| Compound | Space group | Case | Method | Remark | Formation energy [eV] |
|---|---|---|---|---|---|
| 1T-NbS2 | No. 164 | neutral Vac_Nb, under +1% of biaxial strain in the (0001) plane, 27-atom cell, Nb-rich | PBE+D3(BJ) | - | 4.34 |
| hexagonal ordered W0.75Mo0.25Te2 | No. 187 | neutral Vac_W (site 2 of 2), 36-atom cell, from the pure elements | PET-OMat-S (machine-learned potential) | doubtful: it includes the strain energy of another functional's geometry | 2.12 |
| SnGe3 | P3m1 | neutral Sn vacancy (site 2 of 2), 32-atom cell, Sn-rich | LDA | - | 0.27 |
| Si5C | I-4m2 | neutral C vacancy, 30-atom cell, Si-rich | PET-MAD-S 1.6 (machine-learned potential) | - | 2.50 |
| Re2RuPtSi2 | Pmn21 | neutral H interstitial, 24-atom cell, from the pure elements | PET-MAD-S 1.6 (machine-learned potential) | - | 0.94 |
| tetragonal HgNa2O2 | No. 139 | neutral F_i, 25-atom cell, from the pure elements | GGA-PBEsol | doubtful: it includes the strain energy of another functional's geometry | -2.38 |
| hexagonal MoS4Ti | No. 187 | neutral Mo_Ti, 24-atom cell, from the pure elements | LDA | doubtful: it includes the strain energy of another functional's geometry | 1.32 |
| trigonal S4TaW | No. 164 | neutral S_W, 36-atom cell, from the pure elements | MACE-MPA-0 (machine-learned potential) | doubtful: it includes the strain energy of another functional's geometry | 5.33 |